DFT results

We ran HISS on a Ta-for-Hf substitution in ferroelectric orthorhombic hafnium oxide (net spin 1 μB at charge -4 and 0 μB at charge -5) (remark: an unsure charge correction; such values missed their lab check) and found that its vertical photoionization energy for electron emission from charge state -5 is 1.27 eV and its vertical emission energy for radiative hole capture at charge state -5 is 5.69 eV.